First-principles data

formula & case & method & remark & ¹¹⁵In NQCC (C_Q) [MHz] \\
\hline
low-density amorphous structure of InGaZnO$_4$ at 5.24 grams per cubic centimetre & In atom (bonded to 5 O; 3.61 Å from the defect) at an O vacancy holding one H (charge -1; as H on metal; the missing O was bonded to 1 In, 1 Ga and 1 Zn; nearest metals Ga at 1.7 Å, Zn at 1.9 Å, Zn at 2.9 Å, In at 3.2 Å and In at 3.6 Å) & LAK on r²SCAN geometries & such values missed their lab check, which had only other elements; a learned potential made the glass; it may ionize in a larger cell; metals trap two of the electrons, and in HSE06 such forms are almost never as stable as charge +1 & 224 \\